Q: What does r²SCAN give for IrAl (CsCl prototype), Σ3 (111)[1-10] symmetric tilt grain boundary, W on Ir site (substitutional at the most compressed Ir site, one solute per 0.62 nm²) (remark: not checked against measurements)?
A: The E_seg relative to a substitutional site in bulk IrAl (negative if bound) is 0.47 eV.

Q: What does LAK with a full core hole on r2SCAN geometries give for an O atom (of a hydroxyl; neighbours Ga at 1.85 Å (which has 4 O), Ga at 1.94 Å (5 O); H at 1.008 Å; 1.01 Å from the defect) at interstitial H (charge +1; as a hydroxyl; nearest metals Ga at 2.2 Å, Ga at 2.3 Å, Ga at 2.6 Å, Ga at 2.9 Å and Ga at 2.9 Å) in amorphous Ga2O3 (1 eV broadening, energy scale calibrated to ZnO's measured peak) (remark: such values missed their lab check; a learned potential made the glass; includes a lasting rearrangement of the glass)?
A: The E_onset (O K-edge, σ = 0.25 Mb) is 533.93 eV, the O K-edge XAS centroid (528–548 eV) is 540.09 eV and the energy of the sole O K-edge XANES peak is 539.8 eV.

Q: What does r²SCAN give for F on O's site in amorphous In-Ga-Zn oxide (In:Ga:Zn = 5:1:6) (charge +1, as a fluoride ion, with F bonded to Ga at 1.86 Å, In at 2.11 Å) (remark: a learned potential made the glass)?
A: The highest harmonic vibrational frequency of the defect atoms (host fixed) is 483 cm⁻¹ and the QTAIM charge of that F atom is -0.77 e.

Task: estimate the ωB97M-V//ωB97X-D3(BJ) result for the gas-phase reaction HfHCl2⁻ → HfHCl + Cl⁻ (remark: not checked against measurements; spin-contaminated).
Answer: dissociation energy D_0 2.76 eV

Q: What does HSE06 on r2SCAN+rVV10 geometries give for SrTiO3 (perovskite) (epitaxial (111) film fully strained on SrVO3, P-1 phase) (remark: not checked against measurements)?
A: The computed band gap is 3.49 eV.

Task: estimate the r2SCAN+rVV10 result for F-adsorbed GaN(10-10) (θ = 12.2 F/nm², initially adsorbate-free surface) (0.99 nm² slab cell) (remark: a rebuilt layer, which a real surface needn't reach; from a provisional projection).
Answer: bond-averaged F-Ga ICOHP for added F atoms with Ga coordination number 2 -4.41 eV and average F–Ga ICOBI of added F atoms coordinated to 2 Ga 0.38

Q: What does ωB97M-V//ωB97X-D3(BJ) give for RuF2(NH2)⁻ formation by electron attachment to gas-phase RuF3(NH2) with loss of a neutral fluorine atom (remark: not checked against measurements; a ground state's spin is unsure)?
A: The 0 K thermochemical threshold energy is 1.32 eV.

Task: estimate the r²SCAN result for a free-standing [110] NW (diameter 1.15 nm) of AlNi in #221 (modeled as a periodic Al18Ni18 cell of 36 atoms) (remark: magnetic here, unlike the bulk, perhaps spuriously).
Answer: mean relative bond-length change Δd/d0 on relaxing the ideal bulk-truncated structure -1.3 % and maximum internuclear distance across the wire 10.5 Å

Task: estimate the HSE06 (relaxed in HSE06) result for interstitial oxygen in amorphous indium gallium zinc oxide (In:Ga:Zn = 4:1:1) (at the position where it settles into a peroxide moiety at charge 0, one O threefold coordinated by In at 2.22, 2.30 and 2.30 Å, the other twofold at 2.16 and 2.17 Å) (remark: a learned potential made the glass; not checked against measurements, and a related check on crystals missed; one site in one model; includes a lasting rearrangement of the glass).
Answer: effective correlation energy U -0.98 eV

Q: What does DFT-LDA give for wurtzite ZnO:Ti with 2.08% cation-site substitution and 2.08% of cation sites vacant for charge compensation (zero external stress, random alloy modelled by one Zn46TiO48 SQS) (remark: not checked against measurements)?
A: The piezoelectrically stiffened longitudinal sound velocity along the c axis is 6.38 km/s.

Task: estimate the transition-state theory on ωB97M-V//r2SCAN+rVV10 result for tetrakis(dimethylamido)titanium adsorbed on a full inhibitor layer of acetic acid (bound by AcOH + OH* → C2H3O2* + H2O; 3.4 per nm²), less one molecule per cell, on amorphous SiO2 with 4.1 OH per nm² (1.45 nm² cell, gas at 10 Pa) (remark: not checked against measurements; one patch of a glass that a learned potential made; the slab has a lower form; with estimated vibrations).
Answer: base-10 logarithm of the equilibrium fractional coverage of the intact adsorbate at 250 °C, without reactions -7.3

Task: estimate the ωB97M-V without VV10//ωB97X-D3(BJ) result for gaseous HfMeCl3 (name: trichloro(methyl)hafnium).
Answer: dipole moment μ 1.09 D

Task: estimate the scalar-relativistic MP2 result for the sulfur–iodine neutral-atom pair in isolation (collision: head-on, energy: CM frame, electronic state: lowest found) (remark: not checked against measurements).
Answer: closest-approach distance at 1000 eV 0.584 Å

Q: What does r2SCAN + Boltzmann transport with a constant mean free path give for Bi2PdO4 in I4cm (r2SCAN structure) (remark: this method missed its lab check; it has a gap, or nearly one, in some functional, so may be no metal)?
A: The weak-field ordinary Hall coefficient at 295 K with the magnetic field along the a axis is 11.9 ×10⁻¹⁰ m³/C, the ordinary weak-field Hall coefficient at 295 K with the field along the c axis (negative for electron-like carriers) is -59.1 ×10⁻¹⁰ m³/C and the direction-averaged ordinary low-field Hall coefficient RH at 295 K (negative for electrons) is -11.8 ×10⁻¹⁰ m³/C.

Task: estimate the LAK on r2SCAN geometries result for an O atom (bonded to 4 Zn at 1.93 to 1.99 Å) in amorphous InGaZnO_x (In/Ga/Zn molar ratio 1/1/4) (quenched, defect-free, sample ID 4) (remark: such values missed their lab check; a learned potential made the glass).
Answer: NQCC C_Q for ¹⁷O -2.47 MHz

Task: estimate the optB88-vdW//rev-vdW-DF2 result for Ru–ring bond cleavage in Ru(cyclo[CH2CHCHCHCHCH])(C6H6)* on Ru(10-15) to give adsorbed Ru(C6H6) and adsorbed cyclo[CH2CHCHCHCHCH] (remark: this method puts whole depositions too far uphill).
Answer: reaction energy with each species adsorbed separately -0.54 eV

Task: estimate the RPBE//rev-vdW-DF2 result for the reaction Ti(N(CH3)2)Cl* → TiCl* + N(CH3)2* on Al-terminated Al3Ti(110) (remark: the program warned about an electronic state).
Answer: forward activation barrier from the adsorbed reactant 1.03 eV

Q: What does GGA-PBEsol give for a single copper adatom on copper (100) with aluminum on a quarter of the top-layer lattice sites (remark: not checked against measurements; the added element's arrangement is assumed)?
A: The lowest hopping diffusion barrier is 0.595 eV and the E_exch, barrier for swapping with a top-layer atom is 0.954 eV.

Q: What does a mean-field microkinetic model on rev-vdW-DF2 (worse than guessing on published processes) give for Ir thermal ALD on Ir(211) with IrF6 as the precursor and CH3OH as the co-reactant (doses: 10 Pa for 2 s then 100 Pa for 10 s, with 5 s purges) (remark: this model missed its lab check; every site acts as a step edge in the model; whether it grows is reversed if a metal atom can join or leave the film with one halogen; rests on which adsorbates are assumed to crowd each other; the precursor may go on decomposing, so the real window may end far lower; the film may be impure; by-products leave only because the model's crowding weakens their binding)?
A: The lower bound of the atomic layer deposition temperature window, scanned over 50–400 °C is 125 °C and the maximum ALD window temperature in a 50–400 °C scan is 150 °C.

Task: estimate the r²SCAN result for interstitial H next to interstitial H in zinc-blende SiGe in F-43m (an ordered alloy, charge 0) (remark: such values missed their lab check; one k-point can split like atoms by about 0.3 eV; the frozen core may make Si's shifts 10 to 20% too large).
Answer: initial-state EB(defective) − EB(pristine) for Si 2p, averaged over 2 atoms 2.4 Å from the defect center 0.03 eV, initial-state EB(defective) − EB(pristine) for Si 2p, averaged over 2 atoms 2.5 Å from the defect center 0.04 eV and initial-state EB(defective) − EB(pristine) for Si 2p, averaged over 4 atoms 4.6 Å from the defect center 0.00 eV

Task: estimate the r²SCAN result for an O atom (bonded to 1 In and 3 Zn; 3.00 Å from the defect) at interstitial H (charge +1; as a hydroxyl; nearest metals Zn at 2.3 Å, Zn at 2.4 Å, Zn at 2.4 Å, Zn at 2.6 Å and Zn at 2.6 Å) in indium zinc oxide (amorphous, 1 In per 3 Zn) (remark: not checked against measurements; a learned potential made the glass; without the cell's charged background, about 0.2 eV higher per unit of positive charge; with the core hole its sign may differ).
Answer: initial-state O 1s binding energy relative to the average for oxygen in the defect-free film 0.09 eV and defect-induced initial-state shift in the O 1s binding energy of the same atom 0.01 eV

Task: estimate the GGA-PBEsol result for a 6-atom Ag cluster on bare θ-TaN(0001), ending in Ta (lowest heaped or upright form).
Answer: shortest intracluster Ag–Ag distance 2.69 Å, closest contact with a surface Ta atom 2.77 Å, Q_Bader of the cluster -1.83 e, cluster net spin magnetic moment from Hirshfeld analysis 0.0 μ_B and adhesion energy of the cluster to the support, without cluster relaxation energy (positive = attractive) 11.39 eV

Task: estimate the HSE06+rVV10 on r2SCAN+rVV10 geometries result for one Re atom on free-standing monolayer 1H-MoSe2 with one Mo vacancy (remark: the same calculation in r2SCAN+rVV10 missed its lab check; a second code binds it more weakly).
Answer: binding energy at the global-minimum site with respect to the free atom, positive if bound 12.40 eV

Task: estimate the r2SCAN on r2SCAN+rVV10 geometries result for an N atom (bonded to H, N and C; donating an H bond to O) of intact adsorbed benzotriazole on bare α-Al2O3(0001) (coverage 0.73 per nm²).
Answer: Q_Bader of N (ground state) -0.86 e, final-state Bader charge of N, including the core-hole charge -0.91 e and number of electrons gained by the adsorbate on core-hole formation from Bader analysis, which overestimates the charge transfer 0.14

Task: estimate the r2SCAN+rVV10 result for ZrO2:Al (Pca2₁, 6.25% cation-site substitution, 1.56% of O sites vacant for charge balance) ((001) film, εxx = εyy = -1%, single SQS cell (Zr30Al2O63)).
Answer: effective coordination number (ECN) of Al 5.0, mean bond length at Al sites 1.900 Å, effective coordination number (ECN) of Zr 6.6, mean bond length at Zr sites 2.132 Å, effective coordination number (ECN) of O 3.3 and mean bond length at O sites 2.114 Å

Task: estimate the HSE06 on r2SCAN geometries result for an O atom (bonded to 2 In and 2 Ga at 1.89 to 2.15 Å) in indium gallium oxide (amorphous, 1 In per 1 Ga) (quenched, defect-free, sample ID 2) (remark: such values missed their lab check; a learned potential made the glass).
Answer: NQCC C_Q for ¹⁷O 1.33 MHz

Q: What does rev-vdW-DF2 give for the band of the bend of GeH bonded to three Ge (8 modes per cell) at the reacting site before the step Ge-H* + Hf(NMe2)4 → Ge-Hf(NMe2)3* + HNMe2 on H-terminated Ge(100)-(2×1) (one H per dimer atom) (1.3 nm² per periodic cell) (remark: not checked against measurements)?
A: The absolute IR intensity A per cell (E-field perpendicular to the surface) is 1.0 km/mol.

Task: estimate the LAK ΔSCF on r2SCAN geometries result for an In atom (with a share of the trapped electrons; neighbours O at 2.07, 2.11, 2.14 and 2.50 Å; nearest metal Ga at 2.78 Å; 1.57 Å from the defect) at an O vacancy (charge 0; the missing O was bonded to 2 In and 1 Ga; nearest metals In at 1.6 Å, Ga at 1.9 Å, In at 2.0 Å, Ga at 3.2 Å and Ga at 3.2 Å) in amorphous InGaZnO_x (In/Ga/Zn molar ratio 1/3/2) (remark: not checked against measurements; a learned potential made the glass).
Answer: ΔBE(In 3d) relative to the In mean in the defect-free film -0.19 eV

Task: estimate the LAK on r2SCAN geometries result for As-doped 4H-SiC (P6₃mc, 1.0×10²¹ cm⁻³, 2.08% of Si sites substituted) (neutral dopants periodically arranged on quasi-cubic sites (4 C neighbors, symmetry 3m), undoped lattice constants from r2SCAN, SOC omitted) (remark: the same calculation in HSE06 missed its lab check; another form is close in energy, and other methods may prefer it).
Answer: computed doped-minus-undoped band gap difference using the host-like band edges -0.039 eV

Task: estimate the rev-vdW-DF2 result for the reaction CH2C* → CHC* + H* on Rh(111) (remark: not checked against measurements).
Answer: reaction energy with each species adsorbed separately 0.33 eV

Task: estimate the RPBE on rescaled rev-vdW-DF2 geometries result for subsurface interstitial Cl under the Si-terminated tetragonal MoSi2(112) surface (1.2 Cl atoms/nm², most stable site 2.15 to 4.3 Å deep) (remark: the same calculation in rev-vdW-DF2 missed its lab check on pure metals; metastable, as a structure with a displaced host atom lies over 1 eV lower).
Answer: ΔE_abs = E(host + Cl) + ½ E(H2, gas) − E(host) − E(HCl, gas) 8.16 eV and ΔE relative to on-surface Cl 9.41 eV

Q: What does r2SCAN+rVV10 give for XeF2 adsorbed on TiN(111) with a full monolayer of O at the next N lattice sites and 1/3 ML H bonded to the O (coverage 1.08 per nm², reacted: split into Xe (unbound) and 2 × F (on Ti), 2 Xe-F bonds opened) (remark: an idealized termination)?
A: The shortest F-Ti bond length between adsorbate and surface is 1.80 Å and the shortest O-H···F hydrogen bond length, from surface H to acceptor F is 1.83 Å.